[PET-OMat-S (machine-learned potential)] VTl2F4 in I4/mmm, (110) plane strained biaxially by -3%: mean atomic volume = 17.7 Å^3/atom
[SevenNet-l3i5 (machine-learned potential)] CaV2O5 in Pmmn (remark: not the ground state): mean atomic volume = 13.2 Å^3/atom
[rigid-ion Morse (force field)] Ba2Ca4TiO8 in I4/mmm: mean atomic volume = 16.5 Å^3/atom
[DFT-r2SCAN] GaB2As3 in P6_3mc, (0001) plane strained biaxially by +1%: mean atomic volume = 16.8 Å^3/atom